Computed values

triclinic Cs4TlZr7Ti4Nb7O42 in P1 / HSE06 / formation energy: -2.99 eV/atom